Calculated properties

Formula	System	Functional	Remark	Result
perovskite CaTiO3 with 1 La for Ca and 1 Sc for Ti in 8 formula units	one quasi-random cell, stress-free, space group P1	HSE06 on r2SCAN+rVV10 geometries	not checked against measurements	theoretical E_gap 3.88 eV
polar orthorhombic (Pca21) Hf0.5Zr0.5O2 with Ge on 3.12% of the cation sites and Ce on 3.12% of the cation sites	stress-free, one quasi-random Hf15Zr15GeCeO64 cell	hybrid DFT (HSE06)	not checked against measurements	theoretical E_gap (counting any defect levels) 4.12 eV
monolayer GaSe-type AlSe on a polar monolayer of CuInP2Se6	√3×√3 on 1×1 cells, rotated by 30°, the polar layer strained to fit, the polar layer's dipole away from GaSe-type AlSe, which lies on its side without the Cu	HSE06 on r2SCAN+rVV10 geometries	not checked against measurements	theoretical E_gap 1.78 eV
single quintuple layer of AlGaSe₃ in the α-In₂Se₃ type with Se-Al-Se-Ga-Se atomic sheets from the bottom	reversed state with the fourfold cation uppermost, in-plane lattice held at the polar value, polar state having the fourfold cation beneath	HSE06 on r2SCAN+rVV10 geometries	not checked against measurements	theoretical E_gap 2.03 eV
bilayer of BiTeI (I-Bi-Te from the bottom) on BiTeI (Te-Bi-I from the bottom) in AbC BcA stacking	site letters run upward through the stack, cations lowercase and anions uppercase	optB86b-vdW	not checked against measurements	theoretical E_gap 1.44 eV
polar orthorhombic (Pca21) HfO2 with La on 6.25% of the cation sites and compensating vacancies on 1.56% of the O sites	clamped to the polar phase's (111) plane at +1% biaxial strain, in its own lowest orientation, one quasi-random Hf30La2O63 cell	HSE06 on r2SCAN+rVV10 geometries	not checked against measurements	theoretical E_gap (counting any defect levels) 5.07 eV
layered hexagonal AlN co-doped with 16.7 cat% Mg and 16.7 cat% Si, held flat	Al₃₂Mg₈Si₈N₄₈ SQS supercell, one configuration, coherent with wurtzite (0001) at -2% biaxial strain	HSE06 on r2SCAN+rVV10 geometries	this method missed its lab check	theoretical E_gap (counting any defect levels) 4.31 eV
rock-salt SrO with 2 Be for Sr in 16 formula units	one quasi-random cell, stress-free, space group P-1	HSE06 on r2SCAN+rVV10 geometries	not checked against measurements	theoretical E_gap 5.12 eV
Al-doped tetragonal (P42/nmc) HfO₂ with Al on 12.5% of cation sites and compensating vacancies on 3.12% of O sites	0% biaxial strain relative to the polar phase's (001) plane, lowest-energy orientation for this phase, one Hf₂₈Al₄O₆₂ SQS cell	DFT (r2SCAN)	not checked against measurements; the tetragonal cell is distorted, and is tetragonal only on average	theoretical E_gap (counting any defect levels) 4.74 eV
magnesium and tungsten co-doped HfO₂, monoclinic P21/c polymorph, 6.25% and 6.25% of cation sites respectively	no applied stress, one SQS realization with cell contents Hf₂₈Mg₂W₂O₆₄	hybrid DFT (HSE06)	not checked against measurements	theoretical E_gap (counting any defect levels) 3.95 eV
(Al, H)-codoped HfO₂ in the antipolar Pbca structure (6.25% cation and 3.12% anion substitution, respectively)	no applied stress, one SQS realization with cell contents Hf₃₀Al₂O₆₂H₂	DFT (PBEsol)	not checked against measurements	theoretical E_gap (counting any defect levels) 4.13 eV
h-BN-like AlN with 8.33% Fe substitution on the cation sublattice, layers constrained to be planar	no applied stress, one SQS realization with cell contents Al₄₄Fe₄N₄₈	HSE06 on r2SCAN+rVV10 geometries	this method missed its lab check	theoretical E_gap (counting any defect levels) 2.08 eV
(111) rs-MgO/rs-CaO SL	2/2 cation-plane stacking, zero stress, R3̄m symmetry	DD-PBE0 on r2SCAN+rVV10 geometries	not checked against measurements	theoretical E_gap 6.66 eV
layered hexagonal Al₀.₇₅Sc₀.₂₅N co-doped with 2.08 cat% Mg and 2.08 cat% Hf, held flat	no applied stress, one SQS realization with cell contents Al₃₄Sc₁₂HfMgN₄₈	r2SCAN+rVV10	the same calculation in HSE06 missed its lab check	theoretical E_gap (counting any defect levels) 2.22 eV
wz-Zn₀.₆₇Mg₀.₃₃O with Hf and compensating vacancies on 4.17% and 4.17% of the cation lattice sites, respectively	stress-free, single Zn₂₈Mg₁₆Hf₂O₄₈ special quasirandom structure, collective polarization reversal through the hexagonal-BN-like intermediate	HSE06 on r2SCAN+rVV10 geometries	-	theoretical E_gap (at the transition state) 3.47 eV
wurtzite AlN with Li on 8.33% of the cation sites and Hf on 16.7% of the cation sites	stress-free, one quasi-random Al36Hf8Li4N48 cell, uniform polarization reversal through the layered hexagonal structure	HSE06 on r2SCAN+rVV10 geometries	-	theoretical E_gap (at the transition state) 2.66 eV
polar orthorhombic (Pca21) Hf0.5Zr0.5O2 with Sr on 3.12% of the cation sites and compensating vacancies on 1.56% of the O sites	(111) film at +1% biaxial strain, one quasi-random Zr16Hf15SrO63 cell, uniform polarization reversal through the tetragonal structure	HSE06 on r2SCAN+rVV10 geometries	-	theoretical E_gap (at the transition state) 5.48 eV
antipolar orthorhombic (Pbca) HfO2 with Y on 12.5% of the cation sites and compensating vacancies on 3.12% of the O sites, with the dopants filling adjacent cation planes in turn, normal to the polar phase's c axis	stress-free, Hf28Y4O62 cell	DFT (LDA)	not checked against measurements	theoretical E_gap (counting any defect levels) 3.91 eV
t-phase HfO₂ (space group P42/nmc) with 6.25 cation% La and 6.25 cation% Nb	-2% biaxial strain relative to the polar phase's (001) plane, lowest-energy orientation for this phase, one Hf₂₈La₂Nb₂O₆₄ SQS cell	DFT (PBEsol)	not checked against measurements; the tetragonal cell is distorted, and is tetragonal only on average	theoretical E_gap (counting any defect levels) 3.32 eV
o-HfO₂ (Pca2₁, polar) with 3.12% of O sites vacant and uncompensated	constrained to polar-phase (001) (ε_biaxial = +2%), own most stable orientation, Hf₃₂O₆₂ per cell	r2SCAN+rVV10	not checked against measurements	theoretical E_gap (counting any defect levels) 1.53 eV
single CuInP₂S₆-type layer of CuInP₂Se₆	εxx = εyy = -1%, relaxed from a polar configuration, dipole along +z	DFT (PBEsol)	not checked against measurements	theoretical E_gap 1.03 eV
wurtzite GaN with Zn on 8.33% of the cation sites and Si on 8.33% of the cation sites	(0001) film at 0% biaxial strain, one quasi-random Ga40Zn4Si4N48 cell, lowest unconstrained path found for polarization reversal in 48 formula units	HSE06 on r2SCAN+rVV10 geometries	-	theoretical E_gap (at the transition state) 2.92 eV
Hf₀.₅Zr₀.₅O₂:(Al,H) in the polar Pca2₁ phase, 3.12% cation-site Al and 1.56% anion-site H	no applied stress, one SQS realization with cell contents Zr₁₆Hf₁₅AlO₆₃H	r2SCAN+rVV10	not checked against measurements	theoretical E_gap (counting any defect levels) 4.47 eV
Ti-doped layered hexagonal Zn₀.₆₇Mg₀.₃₃O with charge-compensating cation vacancies (Ti on 4.17%, vacancies on 4.17% of cation sites), layers held flat	no applied stress, one SQS realization with cell contents Zn₂₈Mg₁₆Ti₂O₄₈	DFT (LDA)	the same calculation in HSE06 missed its lab check	theoretical E_gap (counting any defect levels) 1.70 eV